Calculated properties

beta-Si3N4, O_N-Al_Si pair, q = 0, N site (3 × Si, 1.73 Å) by r2SCAN -> Bader charge of N (one atom 2.2 Å from the defect's centre) -2.31 e, Bader charge of N (mean over 2 atoms 2.3 Å from the defect's centre) -2.32 e, Bader charge of Si (mean over 2 atoms 2.3 Å from the defect's centre) 3.10 e, Bader charge of N (one atom 2.8 Å from the defect's centre) -2.31 e, Bader charge of N (mean over 2 atoms 3.0 Å from the defect's centre) -2.31 e, Bader charge of Si (mean over 2 atoms 3.1 Å from the defect's centre) 3.09 e
amorphous Al2O3 with 7.2 OH per nm², N atom (bonded to 2 C and Si, and to Al of the surface) of intact adsorbed trimethyl(pyrrolidino)silane, coverage 0.90 per nm² by r²SCAN on r²SCAN+rVV10 geometries (remark: one small patch, and a learned potential made the glass; the surface is metastable, as it has a lower form; a bond of the surface opens) -> Bader charge of N (ground state) -1.51 e, Bader charge of N (with the core hole, counting its charge) -1.31 e, adsorbate's gain of Bader electrons with the core hole (which overstates the charge transfer) 0.11
pristine TiN (100) facet, N atom (bonded to 3 C, and to Ti of the surface) of intact adsorbed NEt3, 0.86 nm⁻² coverage by r²SCAN on r²SCAN+rVV10 geometries -> Bader charge of N (ground state) -1.10 e
Ge(100)-p(2×2) (clean, buckled dimers), N atom (in H8NSi3; bonded to 3 Si) of reacted trisilylamine (split into H8NSi3 (on Ge) and H (on Ge)), 0.78 nm⁻² coverage by r²SCAN on r²SCAN+rVV10 geometries (remark: other products may be lower) -> Bader charge of N (ground state) -2.30 e, Bader charge of N (with the core hole, counting its charge) -1.74 e, adsorbate's gain of Bader electrons with the core hole (which overstates the charge transfer) 0.40